Simulation summary

| Formula | Case | Theory | Remark | Result |
|---|---|---|---|---|
| cubic diamond (C) | interstitial nickel atom, q = +1, 1 unpaired spin, defect density 1e20 cm⁻³, without phonon-carrier scattering | r2SCAN + T-matrix and Boltzmann transport | this method missed its lab check on dopants that give free carriers; leaves out scattering by the defect's spin or reorientation; may not be converged in the phonon mesh; rough, as its electronic state depends on the k-points; rough, as an atom is too loosely held to be harmonic | decrease in the lattice contribution to the thermal conductivity at room temperature 86 %; Δ(1/κ) at room temperature 2.7 m K/kW |
| bare C54-TiSi2(001) | surface Ti atom (bonded to 5 Si, and to Br of the adsorbate; 0.1 Å above the adsorbate-free surface's top heavy atom) beside adsorbed atomic Br, coverage 0.64 per nm² | RPBE ΔSCF on r2SCAN+rVV10 geometries | its lab check passed, but had no case like this; the thin slab distorts; the surface is metastable, as it has a lower form; includes a rearrangement of the slab; its calibration, in a metal, may not carry over; a bond of the surface opens | Ti 2p3/2 core-level binding energy relative to E_F (calibrated against one experimental peak) 454.15 eV |
| 4H-SiC(0001) slab whose top-layer Si atoms are each capped with a single H | etch step (*C)3Si• + CH2F2(g) → (*C)3SiF + CH2F(g) (the dangling bond taking F from CH2F2), in-plane cell area of 0.98 nm² | HSE06-D3(BJ)//r2SCAN+rVV10 | on the hexagonally stacked one of this polytype's two terraces | lowest unoccupied energy level of the slab relative to vacuum after the reaction step and removal of any gaseous product -3.29 eV |
| amorphous In-Ga-Zn oxide (In:Ga:Zn = 3:1:1) | O atom (neighbours In at 2.02 Å (which has 5 O), In at 2.07 Å (5 O), In at 2.31 Å (5 O); 2.58 Å from the defect) at interstitial H (charge -1; as H on metal; nearest metals Zn at 1.6 Å, In at 2.3 Å, In at 2.6 Å, Zn at 3.7 Å and Ga at 3.7 Å) | r2SCAN ΔSCF | not checked against measurements; a learned potential made the glass; usually not the lowest form at this charge; includes a lasting rearrangement of the glass; without the cell's charged background, about 0.2 eV higher per unit of positive charge | O 1s core-level binding energy shift relative to the O average in the defect-free film -0.55 eV |
| hydroxylated wz-ZnO(0001) (5.6 μ-OH nm⁻²) | C atom (in C2H5Zn; bonded to 2 H, C and Zn) of reacted ZnEt2 (split into C2H5Zn (on O) and C2H5 (on Zn)), surface coverage 0.92 nm⁻² | r2SCAN ΔSCF on r2SCAN+rVV10 geometries | its lab check passed, but had no case like this; the slab has an unscreened polarization field; the slab's own field lowers the top's lines by roughly 0.2 eV against the substrate's; other products may be lower | binding energy E_b of the carbon 1s level with respect to the vacuum level of the surface without adsorbates (calibrated to one measured line) 286.91 eV |
| amorphous mixed oxide of indium, gallium and zinc in the atomic proportions 5:1:6 | O atom (bonded to 1 In, 1 Ga and 1 Zn; 2.85 Å from the defect) at an O vacancy with one H 2.7 Å away (charge -1; as H on metal; the missing O was bonded to 2 In and 2 Zn; the metals nearest to the vacant site are In at 1.7 Å, Zn at 1.9 Å, In at 2.0 Å, Zn at 2.7 Å and Ga at 3.6 Å) | LAK on r2SCAN geometries | such values missed their lab check; a learned potential made the glass; it may ionize in a larger cell; metals trap two of the electrons, and in HSE06 such forms are almost never as stable as charge +1; the sign means little, as η is near 1 | ¹⁷O NMR quadrupolar coupling parameter C_Q -4.86 MHz |
| α-cristobalite SiO2(101) with 4.9 single silanols per nm² | band of the antisymmetric C-H stretch of CH3 bonded to C (the lower in wavenumber of 2 such; one mode per cell) at the reacting site after the step O-MoCl4* + BEt3 → O-MoEtCl3* + BEt2Cl (earlier: MoCl5 binds at O-H and loses Cl as HCl), 1.6 nm² cell | PBEsol | not checked against measurements; the product may have lower forms | IR intensity per cell from the dynamic dipole normal to the surface 0.5 km/mol |
| sinoite (Si₂N₂O) | pair made of an aluminum-for-silicon substitution and a fluorine-for-oxygen substitution, charge -1, spin 1/2, about C1 symmetry, nucleus: N with 3 Si at 1.71 to 1.78 Å, 1.78 Å from the atom with the most spin | r2SCAN on HSE06 geometries | this charge is never the stable one | C_Q(¹⁴N) -2.09 MHz; atomic spin population (Voronoi partitioning) 0.104 electrons |
| CoSi2 | (597) surface, fluorite structure, unreconstructed, terrace ending in a whole Si-Co-Si layer, vicinal to (111), third lowest-energy edge termination in PBEsol at midway chemical potentials, whose least coordinated atom is Co with 4 neighbours, with 1 fewer Si atom per period than the crystal and its terraces would have | PBEsol | not checked against measurements | WF 4.8 eV |
| clean Ge(001)-(2×1) surface | band of the rock of CH3 bonded to Si (mixed with the wag of SiH2 bonded to C and Ge; 2 modes per cell) at the reacting site after the step SiH3CH3(g) → SiH2CH3* + H* (at the two atoms of one dimer (bare Ge and bare Ge)), simulation cell of 2.6 nm² | r2SCAN+rVV10 | not checked against measurements; the product may have lower forms | IR intensity per cell from the dynamic dipole normal to the surface 100 km/mol |
| hydroxylated monoclinic ZrO2(-111), with 4.5 bridging OH per nm² | N atom (bonded to 2 C and Zr; one of 2 alike) of intact adsorbed Zr(NEtMe)4, coverage 0.75 per nm² | HSE06 ΔSCF on r2SCAN+rVV10 geometries | its lab check passed, but had no case like this; a bond of the surface opens | binding energy E_b of the nitrogen 1s level with respect to the vacuum level of the surface without adsorbates (calibrated to one measured line) 402.15 eV |
| reaction RhCp(CO)2* → RhCp(CO)* + CO* on Rh(111) precovered with 5.7 CO per nm² | A = 1.57 nm² | RPBE//rev-vdW-DF2 | - | energy barrier for the surface reaction from the adsorbed initial state 0.00 eV; transition-state energy referenced to the vapour-phase reactant -1.11 eV |
| amorphous In-Ga-O with In:Ga = 1:2 | Ga atom (bonded to 4 O; 3.86 Å from the defect) at interstitial H (charge -1; as a hydroxyl; nearest metals Ga at 2.5 Å, In at 2.7 Å, Ga at 2.8 Å, Ga at 3.0 Å and In at 3.1 Å) | HSE06 on r2SCAN geometries | such values missed their lab check; a learned potential made the glass; metals trap two of the electrons, and in HSE06 such forms are almost never as stable as charge +1 | ⁷¹Ga quadrupolar coupling constant C_Q 24.1 MHz |
| the product complex of the gas-phase ligand exchange MoH2Cl3 + AlH3 → MoH3Cl2 + AlH2Cl | doublet | ωB97X-V | - | distance between the Al and Cl atoms that become bonded in the reaction 2.10 Å; MBO of the Al–Cl bond that forms in the reaction 1.18 |
| step SiH₄* + I* → SiH₃* + HI* on Mo₅Si₃(110) with Si termination | - | rev-vdW-DF2 | not checked against measurements | reaction energy with each species adsorbed separately 1.27 eV |
| amorphous In-Zn oxide (In:Zn = 1:3) | Zn atom (bonded to 4 O at 1.88 to 2.02 Å), defect-free, quenched sample 5 | LAK on r2SCAN geometries | such values missed their lab check; a learned potential made the glass | ⁶⁷Zn quadrupole coupling constant (C_Q) 24.5 MHz |
| β-Si3N4(0001) with 6.0 NH2 and 6.0 NH per nm² | band of the antisymmetric Si-C stretch of CH3 bonded to Si (mixed with the rock of CH3 bonded to Si; skeletal bend at Si bonded to two C and two N; the higher in wavenumber of 2 such; one mode per cell) at the reacting site after the step N-H* + SiMe2(NMe2)2 → N-SiMe2(NMe2)* + HNMe2, 1.5 nm² cell | r2SCAN+rVV10 | such values missed their lab check in r2SCAN+rVV10; the product may have lower forms | harmonic frequency ω 782 1/cm; harmonic wavenumber after deuteration (H → D) 695 1/cm |
| the reaction (CH3)2NNH2* → N(CH3)2* + NH2* on Ru(0001) precovered with 1.3 dmbd per nm² | 1.59 nm² cell, dmbd: 2,3-dimethylbutadiene | harmonic transition-state theory on RPBE//rev-vdW-DF2 | may be too fast, as any rise to the separated fragments isn't counted | log10 of the rate constant of the forward reaction in s⁻¹ at 200 °C 9.4; log10 of the rate constant of the forward reaction in s⁻¹ at 300 °C 10.1; log10 of the rate constant of the forward reaction in s⁻¹ at 400 °C 10.5 |
| bilayer of GaSe-type Ga2SSe (S-Ga-Ga-Se from the bottom) on H-MoTe2 in AbA BccB stacking | sites labeled bottom to top, uppercase for anions and lowercase for cations, strained to the same lattice parameter | HSE06 on r2SCAN+rVV10 geometries | not checked against measurements | valence-band maximum (VBM) at K vs. vacuum above the slab -5.072 eV; VBM weight on layer 1 from the bottom 100 %; VBM weight on layer 2 from the bottom 0.00 %; CBM energy at the K point referenced to the top-surface vacuum level -3.725 eV; proportion of the conduction-band-edge state localised in layer 1 from the bottom 100 %; proportion of the conduction-band-edge state localised in layer 2 from the bottom 0.00 % |
| fluorinated monoclinic HfO2(001), with 7.6 bridging F per nm² | recoil ejection of Hf from the surface, kick along the outward normal to the Hf atom, which has 4 Hf-O and 2 Hf-F bonds to the surface and lies 1.13 Å below the highest atom, 1.06 nm² cell at 0 K, one trajectory after a recoil of 17.35 eV, the departing fragment being the kicked atoms with any ligands that hung on them, less any that have broken away | r2SCAN molecular dynamics | may be off, as the trajectory didn't conserve energy well | Δz_frag at t = 13.72 fs 0.58 Å; Δz_frag at t = 25.44 fs 1.02 Å; Δz_frag at t = 41.09 fs 1.55 Å; Δz_frag at t = 58.63 fs 2.08 Å; Δz_frag at t = 76.63 fs 2.53 Å; Δz_frag at t = 103.55 fs 3.03 Å |
| reaction Sc(MeCp)3* → Sc(MeCp)2* + (MeCp)* on Al/Sc-terminated Al3Sc(111) precovered with 15.3 Al per nm² | A = 2.03 nm² | r2SCAN+rVV10//rev-vdW-DF2 | the same calculation in rev-vdW-DF2 missed its lab check on clean surfaces' barriers; the barrier may be too high, as the path starts above the reactants' lowest state; only an estimate, as no saddle converged; the clean surface's value is doubtful | transition-state energy relative to that on the clean surface, both referenced to the gas phase 0.57 eV |
| gaseous AlMe2(dmp) | name: (3-dimethylaminopropyl)dimethylaluminium | G0W0@ωB97X-D3(BJ)//ωB97X-D3(BJ) | not checked against measurements | IE of occupied level 2, numbered from the top with degenerate levels merged 9.2 eV; IE of occupied level 3, numbered from the top with degenerate levels merged 10.4 eV; IE of occupied level 4, numbered from the top with degenerate levels merged 11.8 eV; IE of occupied level 5, numbered from the top with degenerate levels merged 11.9 eV; IE of occupied level 6, numbered from the top with degenerate levels merged 12.6 eV; IE of occupied level 7, numbered from the top with degenerate levels merged 12.9 eV |
| substitutional F on the O site in amorphous In-Ga-O (In:Ga = 1:1) | net charge +1, twofold-coordinated fluoride, F–In distances 2.12 and 2.15 Å | r2SCAN | a learned potential made the glass | highest harmonic vibrational frequency of the defect atoms (host fixed) 378 1/cm; Bader effective charge of that F -0.77 e |
| bare Ir(111) surface | band of the skeletal bend at N bonded to two C and two Ir (mixed with the antisymmetric Ir-N stretch of N bonded to two C and two Ir; skeletal bend at Ir bonded to 9 Ir and N; the 2nd highest in wavenumber of 3 such; one mode per cell) at the reacting site before the step NMe2* + H* → HNMe2 (earlier: HNMe2 dissociates at a bond to H), simulation cell of 1.0 nm² | rev-vdW-DF2 | not checked against measurements | IR intensity per cell from the dynamic dipole normal to the surface 0.0 km/mol |